Simulation summary

monoclinic Cu1 Na1 O2(100) surface (space group No. 12), 11.5 Å film by DFT-PBE -> electron affinity (EA) 5.15 eV
monoclinic Ga2 Ge1 Pb1 Te2 (space group No. 12), atomically thin sheet, 2 layers by rev-vdW-DF2 -> E_vac − E_F 4.63 eV
MgZnO2 (space group C2/m) by MACE-MPA-0 (machine-learned potential) -> volume 9.9 A^3/atom
Nb2Mo3W (space group P3m1) by PET-MAD-S 1.6 (machine-learned potential) -> volume 16.5 A^3/atom
trigonal Ge2 Se1 Sn1 Te2(11-20) surface (space group No. 156), 8.3 Å film by DFT-PBE -> electron affinity (EA) 4.02 eV
monoclinic Co1 Hf1 Ni3 Si4 Zr1 (space group No. 3) by DFT-PBEsol -> calculated E_g 0.00 eV
In6AlP2As5 (space group P1), neutral In vacancy (site 6 of 6), 28-atom cell, from the pure elements by r2SCAN+rVV10 (remark: doubtful: it includes the strain energy of another functional's geometry) -> E_f 3.92 eV
monoclinic ordered ZnSe0.75S0.25 (space group No. 8) by HSE06@PBE -> calculated E_g 2.53 eV